compound; space group; case; lab value; method; remark; result
monoclinic Eu3Zn6Al3SiGe2; C2, #5; -; -; PET-OMat-S (machine-learned potential); -; "VRH shear modulus G 42.66 GPa; E_VRH 104.1 GPa; Voigt-Reuss-Hill Poisson ratio ν_VRH 0.220; aggregate compressional wave velocity VP 4.362 km s⁻¹; polycrystalline shear wave velocity 2.613 km s⁻¹; θD from elastic constants 319.6 K"
orthorhombic Mn3Ir13; Amm2, #38; -; -; PET-OMat-S (machine-learned potential); not the ground state; "VRH shear modulus G 175.0 GPa; E_VRH 419.1 GPa; Voigt-Reuss-Hill Poisson ratio ν_VRH 0.198; aggregate compressional wave velocity VP 4.878 km s⁻¹; polycrystalline shear wave velocity 2.994 km s⁻¹; θD from elastic constants 406.6 K"
rhombohedral YAgSe2; R-3m, #166; -; -; SevenNet-0 (machine-learned potential); -; "VRH shear modulus G 8.90 GPa; E_VRH 25.41 GPa; C11 93.70 GPa; C12 54.28 GPa; C13 43.67 GPa; C33 66.22 GPa"
rutile titanium(IV) oxide; -; -; shear modulus = 115 GPa (rutile), Young's modulus = 283 GPa (rutile, ceramic), Poisson's ratio = 0.28 (296 K, purity 99.6%, sample density 4.01 g/cm3); MACE-MPA-0 (machine-learned potential); -; "VRH shear modulus G 103.6 GPa; E_VRH 264.8 GPa; ΔE (vs. Pbcn phase) -5.78 meV per atom; Voigt-Reuss-Hill Poisson ratio ν_VRH 0.278"
cubic Ru2NiAl; Fm-3m, #225; -; -; PET-OMat-S (machine-learned potential); -; "VRH shear modulus G 82.71 GPa; E_VRH 219.2 GPa; C11 246.5 GPa; C12 189.9 GPa; C44 163.2 GPa; Voigt-Reuss-Hill Poisson ratio ν_VRH 0.325"
monoclinic CaCdCu4O6; P2_1/m, #11; -; -; PBEsol; doubtful: the k-mesh, or the interpolation on it, may be too coarse; "VRH shear modulus G 31.51 GPa; E_VRH 83.40 GPa"
ScCr2AlO6; R3; -; -; r²SCAN; -; "VRH shear modulus G 116.5 GPa; E_VRH 298.5 GPa; C11 386.4 GPa; C12 169.2 GPa; C13 150.2 GPa; C33 345.4 GPa"
YAu4Ga; Cmmm; on the lattice of YCu4Ga; -; PET-OMat-S (machine-learned potential); -; "VRH shear modulus G 93.07 GPa; E_VRH 258.1 GPa; Voigt-Reuss-Hill Poisson ratio ν_VRH 0.387; aggregate compressional wave velocity VP 5.433 km s⁻¹; polycrystalline shear wave velocity 2.337 km s⁻¹; θD from elastic constants 316.2 K"